Computed values

Within RPBE//rev-vdW-DF2, the reaction cyclo[CH2CH2CH2CH2CH]* → cyclo[CH2CH2CH2CHCH]* + H* on N-terminated ε-TaN(10-11) (remark: not checked against measurements) is found to have a surface reaction energy ΔE, each adsorbate in its own cell of -0.55 eV.

Within r2SCAN+rVV10, a freestanding HfO2 membrane with (001) faces and 6 cation layers, derived from the polar oIII polymorph (Pca2_1) (polar direction c, strained -3% along both in-plane directions, compensating ions added per 25 Å² cell: 1 OH⁻ on the positive side, 1 H⁺ on the negative side) (remark: not checked against measurements; sensitive to the arrangement of H) is found to have a vacuum level (VL) offset of the +P face with respect to the −P face of -0.60 eV.

Interstitial Co in zinc-blende GaP in F-43m was studied in HSE06 (remark: a lower state may be missing; this method missed its lab check), where its highest stable charge state equals 1 e.

Within PBE0-D3(BJ)//ωB97X-D3(BJ), the gas-phase dissociative ionization e⁻ + nPrOH → CH2CH2OH + CH3⁺ + 2 e⁻ (parent molecule: 1-propanol) is found to have a reaction threshold energy from thermochemistry at 0 K of 13.68 eV.